Task: estimate the DFT (PBEsol) result for a Pb-on-Ti substitution (PbTi) (site 2 of 2) in ordered Hf0.25Ti0.75N (Cmmm, #65) (with 8.33% lead).
Answer: DOS near EF (about ±0.4 eV) 0.415 states/eV per atom

Task: estimate the DFT (PBE) result for an α-quartz germania(0001) slab (P3221, #154) (5.8 Å slab).
Answer: electron affinity 6.3 eV